crystal & symmetry & system & functional & remark & result \\
\hline
CsLiNb$_2$O$_6$ & R32 & - & mBJ & - & calculated band gap 2.27 eV \\
VHfCN & P4/mmm & -1% (001) biaxial strain & DFT (PBE) & - & volume 10.6 Å³ per atom \\
CsRbPdHgI$_6$ & P4$_2$/mmc & - & HSE06 hybrid DFT & - & calculated band gap 1.89 eV \\
KNa2AuO2 & I4mm & - & MACE-MPA-0 (machine-learned potential) & - & lowest optical phonon at the zone centre (negative if imaginary) 93.44 cm⁻¹ \\
NbSnO$_4$ & R$\bar{3}$m & - & DFT (PBEsol) & - & density of states within about 0.2 eV of the Fermi level 0.307 states/eV per atom \\
SnSi$_3$CGe$_3$ & Cm & -1.5% (010) biaxial strain & DFT (PBEsol) & - & density of states within about 0.2 eV of the Fermi level 0.177 states/eV per atom; energy relative to the unstrained cell 4.308 meV/atom; mean in-plane stress, positive in tension -2.366 GPa \\
Re$_2$Pb & I4/mmm & - & DFT (PBEsol) & - & density of states within about 0.2 eV of the Fermi level 0.692 states/eV per atom; mean Fermi velocity 4.535 10⁵ m/s \\
MgTi2O5 & Cmc21 & - & WC & doubtful: it includes the strain energy of another functional's geometry & energy relative to the Cmcm structure 22.58 meV/atom \\
CsLiTe2 & P63/mmc & at 1.5 GPa & rSCAN & - & volume 37.6 Å³ per atom \\
TiZn & Pm$\bar{3}$m & in the MnZn lattice & DFT (PBEsol) & doubtful & shear modulus (Hill average) 84.58 GPa; Young's modulus (Hill average) 228.1 GPa; elastic constant C11 290.7 GPa; Poisson's ratio (Hill average) 0.348 \\
InSn & Pm$\bar{3}$m & - & PW91 & without LO-TO splitting & highest zone-center phonon 81 cm⁻¹ \\
wolframite-type MgWO$_4$ & - & +0.8% (100) biaxial strain & AM05 & - & energy relative to the unstrained cell 1.047 meV/atom; mean in-plane stress, positive in tension 1.863 GPa \\